Calculations on monolayer PtSSe on monolayer GaS, S-Pt-Se from the bottom, in AbbA CaB stacking (stacking sequence read from the bottom up, capital letters denote anions, lattice-matched by strain) with rev-vdW-DF2 (remark: not checked against measurements) yield an electrostatic potential difference (vacuum above minus vacuum below) of 586.1 mV, an interlayer shear mode (SM) frequency for rigid layers of 16.8 cm-1 and an interlayer breathing mode of rigid layers of 29.3 cm-1.
Calculations on a bilayer of GaSe-type Ga2SSe (S-Ga-Ga-Se from the bottom) on GaS in AbbA AbbA stacking (stacking sequence read from the bottom up, capital letters denote anions, lattice-matched by strain) with HSE06-D3(BJ) on r2SCAN+rVV10 geometries (remark: not checked against measurements) yield an electrostatic potential difference (vacuum above minus vacuum below) of 211.5 mV.